{"compound": "CaLaFeTaO6", "space_group": "Pc", "method": "r2SCAN+U", "min. optical phonon freq. (Γ point) [cm-1]": 76}
{"compound": "silver platinum oxide AgPtO2", "space_group": "P2/m", "method": "lattice dynamics at Γ (perturbation theory in HSE06, with r2SCAN's k-mesh correction)", "min. optical phonon freq. (Γ point) [cm-1]": 36, "frequency of the highest optical mode at q = 0 neglecting LO–TO splitting [cm-1]": 705}
{"compound": "Cr8O21", "space_group": "P-1", "method": "DFT (r2SCAN)", "min. optical phonon freq. (Γ point) [cm-1]": -25}
{"compound": "Ni2Mo3O8", "space_group": "P63mc", "method": "r2SCAN+U", "min. optical phonon freq. (Γ point) [cm-1]": 55}